DFT results

According to r2SCAN + SOC, positive charge carriers (holes) in indium(III) chloride (C2/m, #12) has a Seebeck coefficient at 900 K (doping 1e+18 per cm³) of 866 μV/K, a Seebeck coefficient at 900 K (doping 1e+19 per cm³) of 668 μV/K, a Seebeck coefficient at 900 K (doping 1e+20 per cm³) of 470 μV/K and a Seebeck coefficient at 900 K (doping 1e+21 per cm³) of 274 μV/K.